DFT results

Crystal & System & Functional & Remark & Result \\
\hline
Sb-doped 4H-SiC (P6₃mc, 1.0×10²¹ cm⁻³, 2.08% of C sites substituted) & neutral dopants periodically arranged on hexagonal sites (4 Si neighbors, symmetry 3m), undoped lattice constants from r2SCAN, SOC omitted & LAK on r2SCAN geometries & not checked against measurements; another form is close in energy, and other methods may prefer it & free-electron-to-donor ratio n/N$_D$ 1 \\
P-doped 4H-SiC (P6₃mc, 1.0×10²¹ cm⁻³, 2.08% of Si sites substituted) & neutral dopant in a periodic supercell, quasi-cubic site with 4 C neighbors, undoped r2SCAN lattice parameters, 3m site symmetry, without SOC & r²SCAN & not checked against measurements; another form is close in energy, and other methods may prefer it & free-electron-to-donor ratio n/N$_D$ 1 \\
β-Ga$_2$O$_3$:F (C2/m, [F] = 9.5×10²⁰ cm⁻³, on 1.67% of O sites) & ordered array of neutral impurities, 3 nearest-neighbor Ga of which 1 tetrahedral, pure host's r2SCAN lattice, local symmetry C$_s$, spin-orbit coupling neglected & HSE06 on r2SCAN geometries & not checked against measurements; another form is close in energy, and other methods may prefer it & free-electron-to-donor ratio n/N$_D$ 1 \\
rhombohedral InGaZnO$_4$ (R3m) with Sn substituting for 25% of the In (3.1×10²¹ dopants per cm³) & Ga and Zn ordered into separate layers, periodic impurities in the neutral charge state, lattice vectors from r2SCAN before doping, SOC off & r²SCAN & not checked against measurements & free-electron-to-donor ratio n/N$_D$ 1 \\
β-Ga$_2$O$_3$:Hf (C2/m, [Hf] = 9.5×10²⁰ cm⁻³, on 2.5% of Ga sites) & ordered array of neutral impurities, 6 nearest-neighbor O, pure host's r2SCAN lattice, spin-orbit coupling neglected & TASK on r2SCAN geometries & not checked against measurements & free-electron-to-donor ratio n/N$_D$ 1 \\
GaAs (F-43m) at 6.25% Sn occupancy of the Ga site (1.4×10²¹ Sn atoms per cm³) & neutral dopants in a periodic supercell, undoped r2SCAN lattice parameters, without SOC & r²SCAN & not checked against measurements & free-electron-to-donor ratio n/N$_D$ 1 \\
Si$_3$Ge in the P-4m2 structure with 2.08% substitution of Si by Bi (7.5×10²⁰ cm⁻³) & ordered alloy, periodic array of neutral dopants, site beside 2 Si and 2 Ge, at the undoped r2SCAN lattice, site symmetry mm2, no spin-orbit coupling & LAK on r2SCAN geometries & not checked against measurements; another form is close in energy, and other methods may prefer it & free-electron-to-donor ratio n/N$_D$ 1 \\
Ge-substituted β-Ga$_2$O$_3$ (C2/m, Ge on Ga sites, Ge/(Ge+Ga) = 8.33 at.%, 3.2×10²¹ cm⁻³) & uncharged dopants in a regular array, each next to 4 oxygen atoms, r2SCAN lattice as before doping, mirror-only site symmetry, SOC ignored & LAK on r2SCAN geometries & not checked against measurements; another form is close in energy, and other methods may prefer it & free-electron-to-donor ratio n/N$_D$ 1 \\
β-Ga2O3 (C2/m) with F on 1.11% of the O sites (6.3×10²⁰ cm⁻³) & periodic array of neutral dopants, site beside 3 Ga (1 of them tetrahedral), at the undoped r2SCAN lattice, site symmetry m, no spin-orbit coupling & r²SCAN & not checked against measurements; another form is close in energy, and other methods may prefer it & free-electron-to-donor ratio n/N$_D$ 1 \\
R3m InGaZnO$_4$ with Ge substituted for 6.25% of the Ga atoms (7.7×10²⁰ cm⁻³) & Ga and Zn ordered into separate layers, periodic impurities in the neutral charge state, lattice vectors from r2SCAN before doping, SOC off & LAK on r2SCAN geometries & not checked against measurements & free-electron-to-donor ratio n/N$_D$ 1 \\
3C-SiC crystal (F-43m) with 1.5×10²¹ arsenic atoms per cubic centimeter incorporated on 3.12% of its silicon sites & neutral dopants in a periodic supercell, undoped r2SCAN lattice parameters, without SOC & LAK on r2SCAN geometries & not checked against measurements & free-electron-to-donor ratio n/N$_D$ 1 \\
Si$_3$Ge in the P-4m2 structure with 3.12% substitution of Ge by As (3.8×10²⁰ cm⁻³) & ordered alloy, periodic dopants in charge state q = 0, undoped lattice parameters from r2SCAN, w/o SOC & HSE06 on r2SCAN geometries & not checked against measurements & free-electron-to-donor ratio n/N$_D$ 1; calculated host E$_g$ without dopants 0.905 eV \\
rhombohedral InGaZnO$_4$ (R3m) with Nb substituting for 11.1% of the Ga (1.4×10²¹ dopants per cm³) & Ga/Zn layer-ordered crystal, periodic neutral dopants on C$_s$ sites, pristine r2SCAN cell, no SOC & HSE06 on r2SCAN geometries & not checked against measurements; another form is close in energy, and other methods may prefer it; one dopant per cell can't show mixed charge states & free-electron-to-donor ratio n/N$_D$ 1 \\
4H-SiC (P63mc) with As on 2.08% of the Si sites (1.0×10²¹ cm⁻³) & periodic array of neutral dopants, site beside 4 C (quasi-cubic), at the undoped r2SCAN lattice, site symmetry 3m, no spin-orbit coupling & HSE06 on r2SCAN geometries & not checked against measurements; another form is close in energy, and other methods may prefer it & free-electron-to-donor ratio n/N$_D$ 1 \\
ZnO (P63mc) with Zr on 1.39% of the Zn sites (5.9×10²⁰ cm⁻³) & periodic array of neutral dopants, at the undoped r2SCAN lattice, no spin-orbit coupling & TASK on r2SCAN geometries & not checked against measurements & free-electron-to-donor ratio n/N$_D$ 2 \\
ZnO (hexagonal, P63mc) with 2.78% Ge occupancy on the Zn site (1.2×10²¹ cm⁻³) & neutral dopants in a periodic supercell, undoped r2SCAN lattice parameters, without SOC & LAK on r2SCAN geometries & not checked against measurements & free-electron-to-donor ratio n/N$_D$ 2 \\
c-Si (Fd-3m) at a substitutional Sb doping level of 3.9×10²⁰ cm⁻³ (atomic fraction 0.781%) & neutral dopants in a periodic supercell, undoped r2SCAN lattice parameters, without SOC & TASK on r2SCAN geometries & not checked against measurements & free-electron-to-donor ratio n/N$_D$ 1 \\
GaAs (F-43m) with Si on 1.56% of the Ga sites (3.4×10²⁰ cm⁻³) & periodic array of neutral dopants, at the undoped r2SCAN lattice, no spin-orbit coupling & LAK on r2SCAN geometries & not checked against measurements & free-electron-to-donor ratio n/N$_D$ 1 \\
InAs (F-43m) with Ge on 3.7% of the In sites (6.6×10²⁰ cm⁻³) & periodic array of neutral dopants, at the undoped r2SCAN+rVV10 lattice, no spin-orbit coupling & r²SCAN & not checked against measurements; one dopant per cell can't show mixed charge states & free-electron-to-donor ratio n/N$_D$ 1 \\
InGaZnO4 (R3m) with Hf on 6.25% of the Ga sites (7.7×10²⁰ cm⁻³) & crystal with Ga and Zn in separate layers, periodic array of neutral dopants, at the undoped r2SCAN lattice, no spin-orbit coupling & r²SCAN & not checked against measurements & free-electron-to-donor ratio n/N$_D$ 1 \\
InGaZnO4 (R3m) with Lu on 6.25% of the Zn sites (7.7×10²⁰ cm⁻³) & crystal with Ga and Zn in separate layers, periodic array of neutral dopants, at the undoped r2SCAN lattice, no spin-orbit coupling & LAK on r2SCAN geometries & not checked against measurements & free-electron-to-donor ratio n/N$_D$ 1 \\
ZnO (hexagonal, P63mc) with 6.25% Lu occupancy on the Zn site (2.6×10²¹ cm⁻³) & neutral dopants in a periodic supercell, undoped r2SCAN lattice parameters, without SOC & TASK on r2SCAN geometries & not checked against measurements & free-electron-to-donor ratio n/N$_D$ 1 \\
SiGe (F-43m) with Sb on 6.25% of the Ge sites (1.5×10²¹ cm⁻³) & ordered alloy, periodic array of neutral dopants, at the undoped r2SCAN lattice, no spin-orbit coupling & TASK on r2SCAN geometries & not checked against measurements & free-electron-to-donor ratio n/N$_D$ 1 \\
GaN:Se (P6_3mc, N_Se = 9.2×10²⁰ cm⁻³, substitutional on 2.08% of the N sublattice) & neutral dopants in a periodic supercell, undoped r2SCAN lattice parameters, without SOC & r²SCAN & not checked against measurements & free-electron-to-donor ratio n/N$_D$ 1 \\